the aqueous oxidation of the Si-Ge bond of SiH(OH)2-GeH3 (a cluster model of SiGe) by H2SO5, 3 further explicit waters, etchant at 1 mol/L, its parts already together, multistep oxidation; ωB97M-V/C-PCM//B3LYP-D4 (remark: this method missed its lab check); G_rel of the reactant complex (RC) at 25 °C, with the infinitely separated reactants set to zero: 13.3 kJ mol⁻¹; Gibbs activation energy ΔG‡ of TS1 measured from the separate reactants (2 H transfers with formation of the Si-O bond, 25 °C): 48.0 kJ mol⁻¹; G_rel of the 1st intermediate (adduct, T = 25 °C, referenced to separated reactants): 54.3 kJ mol⁻¹; Gibbs free energy of the second intermediate (adduct) relative to the separated reactants at 25 °C: 42.0 kJ mol⁻¹; free energy of transition state 3 relative to the isolated reactants, Ge-O bond forming while the Si-Ge and O-O bonds break with H transfer, 25 °C: 85.7 kJ mol⁻¹; Gibbs free energy of the product complex relative to the separated reactants at 25 °C: -468.7 kJ mol⁻¹